## FeTeSe (space group #10)
r2SCAN results
nearest-neighbour Fe–Se distance: 2.44 Å
nearest-neighbour Fe–Te distance: 2.76 Å

## MAX-phase SnHf₂N
r2SCAN results
nearest-neighbour Hf–N distance: 2.26 Å
nearest-neighbour Hf–Sn distance: 3.03 Å

## Ni3Cu2 (space group R-3m)
r2SCAN results
first-neighbor distance r(Ni–Ni): 2.45 Å
first-neighbor distance r(Cu–Cu): 2.48 Å

## C₁₁H₁₆ClNO₃ (space group #2)
r2SCAN+rVV10 results
nearest-neighbour H–Cl distance: 2.09 Å

## Pt₃P₂ (space group #15)
r2SCAN results
nearest-neighbour Pt–P distance: 2.30 Å

## K4CuSi2O7 (space group P-1)
r2SCAN results
nearest-neighbour Si–O distance: 1.59 Å
nearest-neighbour Cu–O distance: 1.96 Å
nearest-neighbour K–O distance: 2.65 Å

## Pd₁₆B₃ (space group #15)
r2SCAN results
nearest-neighbour Pd–B distance: 2.03 Å

## Al₂Mo₃Nb₃ (space group #155)
r2SCAN results
nearest-neighbour Nb–Mo distance: 2.53 Å
nearest-neighbour Mo–Al distance: 2.81 Å